BBa3O3P (No. 194) (biaxial ε∥ = -1%, (0001) plane) was studied in DFT-PBEsol, where its total (electronic + ionic) dielectric constant equals 16.